r2SCAN predicts that YbBrF (space group P4/nmm) has a mass density of 7.32 g/cc, an energy relative to competing phases of -41 meV per atom and a cohesive energy of 4.56 eV/atom.
optB86b-vdW predicts that SiH₃Cl (space group Cmc2₁) has a mass density of 1.39 g/cc and an energy relative to competing phases of 9 meV per atom.